Calculated properties

Calculations on an unsupported Ø 0.74 nm nanowire with [001] axial orientation, made of NiSi in Pnma, no. 62 (20 atoms/cell, cell formula Ni10Si10, 300 K, I ∥ wire axis) with r²SCAN (remark: not checked against measurements; partly reconstructed from the ideal cut; very sensitive to the Fermi level) yield a ballistic conductance (Fermi level shifted by -0.2 eV) of 1.53 G₀, a ballistic conductance (Fermi level shifted by -0.1 eV) of 1.39 G₀, a ballistic conductance (Fermi level shifted by +0.1 eV) of 4.02 G₀ and a ballistic conductance (Fermi level shifted by +0.2 eV) of 2.64 G₀.

Calculations on an unsupported Ø 1.47 nm nanowire with [100] axial orientation, made of AlIr in Pm-3m, no. 221 (38 atoms/cell, cell formula Al19Ir19, 300 K, I ∥ wire axis) with RPBE on rescaled r2SCAN geometries (remark: not checked against measurements) yield a ballistic conductance of 15.0 G₀, a ballistic conductance per cross-sectional area of 0.668 ×10¹⁵ S/m², a ratio to the bulk's ballistic conductance per area of 1.94 and a ratio to the bulk's conductivity (at the same constant relaxation time) of 1.58.